First-principles data

Task: estimate the r²SCAN result for a Zn dopant on a Ni site (Zn_{Ni}) in LaNiP (lanthanum nickel phosphide) (space group P63/mmc) (site fraction 1/12).
Answer: substitutional energy 0.58 eV

Task: estimate the GGA-PBEsol result for a neutral Ni vacancy defect (Vac_{Ni}) (next to 2 Au and 6 Sn) in Ni3Au2CuSn6 intermetallic (space group P-3m1) (cell size N_atoms = 36).
Answer: electronic DOS in a window of about ±0.4 eV centered on the Fermi energy 0.433 states/eV per atom

Q: What does GGA-PBEsol give for Ni2HfGe2 (nickel hafnium germanide) (space group I4/mmm)?
A: The bulk modulus is 169 GPa.

Task: estimate the r²SCAN result for Hf6B3N2 (space group C2/m).
Answer: ΔE_f -1.12 eV/atom

Q: What does HSEsol give for the (110) surface of Y2RuNi (space group Fm-3m) (4.7 Å film)?
A: The calculated band gap E_g is 0.00 eV.

Task: estimate the r²SCAN result for In2Al3P5 (indium aluminum phosphide) (space group Cm).
Answer: cell parameter a 13.21 Å, lattice parameter b 3.984 Å and c lattice constant 9.772 Å

Q: What does GGA-PBEsol give for CuInSnSe4 (copper indium tin selenide) (space group Imma)?
A: The electronic DOS in a window of about ±0.4 eV centered on the Fermi energy is 0.295 states/eV per atom.

Task: estimate the GGA-PBEsol result for In2Cu2Sn intermetallic (space group C2/c).
Answer: frequency of the lowest Γ-point optical mode (negative values denote imaginary frequencies) 34.86 cm⁻¹

Q: What does r²SCAN give for a neutral Pt vacancy defect (Vac_{Pt}) (site 6 of 7) in Pt13Ag3 intermetallic (space group Amm2) (32-atom host supercell, Pt-rich regime)?
A: The formation energy E_f is 0.97 eV.

Q: What does r²SCAN give for a (110)-oriented surface of LaNb2O6 (lanthanum niobium oxide) (space group C2/m) (t_film = 7.3 Å)?
A: The ⟨d_NN⟩ is 1.952 Å, the extent of the slab's atomic coordinates along the surface normal is 6.078 Å and the smallest interatomic separation is 1.811 Å.

Q: What does HSE12 give for the (001) RbSnCl2I surface (space group P21/m) (t_film = 8.2 Å) (remark: doubtful: the cell's symmetry or starting geometry may have kept it from a lower structure)?
A: The ionization potential (IP) is 5.76 eV.

Task: estimate the GGA-PBEsol result for O substituting for F (site 4 of 6) in InCrBF6 (space group P1) (4.17% O).
Answer: total spin magnetic moment of the cell 15 μB and max. atomic spin moment m_s 3.046 μB